DFT results

Calculations on W$_{2}$CuSn (space group P3m1, No. 156) with r2SCAN meta-GGA yield a net magnetic moment μ of 0.00 Bohr magnetons per atom.

Calculations on CaIr$_{2}$As$_{2}$ (space group I4/mmm, No. 139) with r2SCAN meta-GGA yield an average volume per atom of 19.0 Å^3/atom.

With r2SCAN meta-GGA, we obtain for K2Ba2GaGe2 (space group Cmcm) an E$_{f}$ of -0.39 eV atom⁻¹.

Calculations on MgHfVN$_{3}$ (space group P2$_{1}$/m, No. 11) with r2SCAN meta-GGA yield a bulk modulus B$_{0}$ of 220 GPa.

With r2SCAN meta-GGA, we obtain for Ba$_{2}$Sr$_{2}$MnFeTaWO$_{12}$ (space group P$\bar{4}$, No. 81) an average volume per atom of 13.1 Å^3/atom.

With the RPA on formation and cohesion (on r²SCAN's orbitals), we obtain for Ca$_{4}$ScAsS$_{4}$ (space group I4/mmm, No. 139) an atomisation energy per atom within the random phase approximation (RPA) of 4.60 eV atom⁻¹.

Calculations on Mn$_{2}$RhIr (space group Cmmm, No. 65) with r2SCAN meta-GGA yield an E$_{f}$ of -0.44 eV atom⁻¹.

With HSEsol, we obtain for Cu2CoGeS4 (space group I-42m) a calculated min. direct gap of 1.98 eV, a bandgap calculated with spin–orbit coupling (SOC) of 1.96 eV, a density of 4.46 g/cm^3 and an energy relative to competing phases of -22 meV atom⁻¹. When it is measured, the density is 4.3747 g/cm³ (tetragonal, X-ray density).